Calculated properties

crystal  case  functional  remark  mean harmonic wavenumber weighted by IR intensity [cm-1]
α-cristobalite SiO2(101) with 4.9 single silanols per nm²  band of the symmetric C-H stretch of CH3 bonded to N (4 modes per cell) at the reacting site after the step O-Mo(NMe2)3* → O-MoH(NMe2)2* + MeN=CH2 (earlier: Mo(NMe2)4 binds at O-H and loses NMe2 as HNMe2), 1.6 nm² cell  PBEsol  such values missed their lab check in r2SCAN+rVV10; the product may have lower forms  2902